Simulation summary

With r2SCAN, we obtain for orthorhombic TaLaBaO₅ (Pnma) (NSP calculation) an enthalpy of formation of -3.42 eV/atom.
Calculations on orthorhombic Pd₅Te₃ (Cmcm) with r2SCAN+rVV10 yield an enthalpy of formation of -0.27 eV/atom.
With r2SCAN, we obtain for hexagonal AlGaNi₂S₅ (P6₃mc) an enthalpy of formation of -0.80 eV/atom.
With r2SCAN+rVV10, we obtain for monoclinic AlAg₃P₂ (Pm) an enthalpy of formation of -0.18 eV/atom.